Calculated properties

Q: What does PET-OMat-S (machine-learned potential) give for a neutral Ga vacancy in InGaPAs (space group R3m) (28-atom cell, from the pure elements)?
A: The defect formation energy is 2.04 eV.